Computed values

compound; system; functional; remark; result
Li–Cr pair (neutral atoms, isolated); zero of energy at infinitely separated atoms, lowest electronic state obtained; scalar-relativistic PBE0; not checked against measurements; "interaction energy at a separation of 0.3 Å 700.8 eV; interaction energy at a separation of 0.35 Å 477.9 eV; interaction energy at a separation of 0.4 Å 337.2 eV; interaction energy at a separation of 0.45 Å 245.8 eV; interaction energy at a separation of 0.5 Å 184.4 eV; interaction energy at a separation of 0.6 Å 110.4 eV"
reaction Ru(cod)(CO)3* → Ru(CO)3* + cod* on Ru(0001); cod: 1,5-cyclooctadiene; r2SCAN+rVV10//rev-vdW-DF2; "this method puts whole depositions too far uphill; a ligand is bound by another atom than usual"; reaction energy at infinite separation of the adsorbed species -0.45 eV